Q: What does a photovoltaic cell's simulation (drift-diffusion, with HSE06's gap and AMSET on r2SCAN's bands) give for Zn2SeS (space group I-42d, #122) (light: 405, lifetime: 1, gap: HSE06, bands: semilocal)?
A: The cell efficiency under the laser at 405 nm is 66.9 %, the open-circuit voltage under the laser at 405 nm is 2.37 V, the short-circuit current per watt under the laser at 405 nm is 324 mA/W and the fill factor under the laser at 405 nm is 87 %.

Q: What does a photovoltaic cell's simulation (drift-diffusion, with HSE06's gap and AMSET on r2SCAN's bands) give for BaAu2S2 (space group I41/amd) (light: 405, lifetime: 1, gap: HSE06, bands: semilocal)?
A: The cell efficiency under the laser at 405 nm is 51.8 %, the open-circuit voltage under the laser at 405 nm is 2.00 V, the short-circuit current per watt under the laser at 405 nm is 296 mA/W and the fill factor under the laser at 405 nm is 88 %.

Q: What does a photovoltaic cell's simulation (drift-diffusion, with HSE06's gap and AMSET on r2SCAN's bands) give for Zn2TeSe (space group R3m)?
A: The cell efficiency under the laser at 405 nm is 24.0 %, the fill factor under the laser at 405 nm is 82 %, the short-circuit current per watt under the laser at 405 nm is 324 mA/W and the open-circuit voltage under the laser at 405 nm is 0.91 V.

Task: estimate the a photovoltaic cell's simulation (drift-diffusion, with HSE06's gap and AMSET on r2SCAN's bands) result for SrAu2S2 (space group I41/amd, #141) (light: 405, lifetime: 1, gap: HSE06, bands: semilocal).
Answer: cell efficiency under the laser at 405 nm 53.3 %, open-circuit voltage under the laser at 405 nm 1.87 V, short-circuit current per watt under the laser at 405 nm 324 mA/W and fill factor under the laser at 405 nm 88 %

Q: What does a photovoltaic cell's simulation (drift-diffusion, with HSE06's gap and AMSET on r2SCAN's bands) give for BaAg2Se2 (space group I41/amd, #141) (light: 405, lifetime: 1, gap: HSE06, bands: semilocal)?
A: The cell efficiency under the laser at 405 nm is 48.9 %, the open-circuit voltage under the laser at 405 nm is 2.22 V, the short-circuit current per watt under the laser at 405 nm is 297 mA/W and the fill factor under the laser at 405 nm is 74 %.

Task: estimate the a photovoltaic cell's simulation (drift-diffusion, with HSE06's gap and AMSET on r2SCAN's bands) result for SrAg2S2 (space group I41/amd, #141) (light: 405, lifetime: 1, gap: HSE06, bands: semilocal).
Answer: cell efficiency under the laser at 405 nm 56.1 %, open-circuit voltage under the laser at 405 nm 2.47 V, short-circuit current per watt under the laser at 405 nm 301 mA/W and fill factor under the laser at 405 nm 76 %

Q: What does a photovoltaic cell's simulation (drift-diffusion, with HSE06's gap and AMSET on r2SCAN's bands) give for TlPbOI (space group C2/m, #12) (light: 405, lifetime: 1, gap: HSE06, bands: semilocal)?
A: The cell efficiency under the laser at 405 nm is 48.7 %, the open-circuit voltage under the laser at 405 nm is 2.00 V, the short-circuit current per watt under the laser at 405 nm is 293 mA/W and the fill factor under the laser at 405 nm is 83 %.